Calculated properties

Q: What does rev-vdW-DF2 give for Ru(10-15) with adsorbed SiC?
A: The smallest bond length between C of the adsorbate and Ru of the surface is 1.98 Å, the smallest bond length between Si of the adsorbate and Ru of the surface is 2.44 Å and the d_C–Si of the adsorbed species is 2.00 Å.